Simulation summary

[DFT (PBEsol)] InGa6P7 [R3m], V(Ga)^{0} (site 5 of 6), 42-atom host supercell: net spin moment of the cell = 0.984 μB, largest spin moment on one atom = 0.155 μB
[DFT (PBEsol)] Ba2LaNbO6 [C2/m], Te(Nb), substitution level 1/4 (remark: doubtful): net spin moment of the cell = 0.110 μB, largest spin moment on one atom = 0.019 μB
[DFT (PBEsol)] delafossite YCuO2 [R-3m], Ti(Y), substitution level 1/7: net spin moment of the cell = 1 μB, largest spin moment on one atom = 0.642 μB
[WC] zircon-type scandium orthovanadate, Se(V), substitution level 1/6 (remark: doubtful: the k-mesh, or the interpolation on it, may be too coarse): net spin moment of the cell = 0.111 μB, largest spin moment on one atom = 0.016 μB
[r2SCAN+D3(BJ)-ATM] Rb2MgCdF6 [P4/mmm], neutral Rb vacancy, 40-atom cell (remark: doubtful: the moment doesn't fit the electron count, so bands are partly filled on this k-mesh): net spin moment of the cell = 0.602 μB, largest spin moment on one atom = 0.048 μB
[DFT (r2SCAN)] LiSr2CuO4 [P4/mmm], Cu(Li)^{0}, 32-atom host supercell (remark: doubtful): net spin moment of the cell = 0.222 μB, largest spin moment on one atom = 0.165 μB
[r2SCAN+D3(BJ)] MoSeTe, Bi(Te) in a sheet, substitution level 1/12: net spin moment of the cell = 1 μB, largest spin moment on one atom = 0.279 μB
[mBEEF] Cu3PS4 [Pmn21], Mn substituting for Cu (site 1 of 2), 1 in 12: net spin moment of the cell = 4 μB, largest spin moment on one atom = 3.970 μB
[OFR2] MgCu2SiS4 [Pmn21], Sb substituting for Mg, 1 in 4: net spin moment of the cell = 0.996 μB, largest spin moment on one atom = 0.295 μB
[DFT (LDA)] MnIn2GeO6 [R3], Ga(Mn), substitution level 1/4 (remark: doubtful: the moment doesn't fit the electron count, so bands are partly filled on this k-mesh): net spin moment of the cell = 14.94 μB, largest spin moment on one atom = 4.711 μB
[AM05] Rb2AgCoCl6 [Fm-3m], Au(Co), substitution level 1/4 (remark: doubtful: the moment doesn't fit the electron count, so bands are partly filled on this k-mesh): net spin moment of the cell = 7.365 μB, largest spin moment on one atom = 2.117 μB
[HISS] MnIn2SnO6 [R-3], F(i)^{0}, 30-atom host supercell (remark: not the ground state): net spin moment of the cell = 14 μB, largest spin moment on one atom = 4.445 μB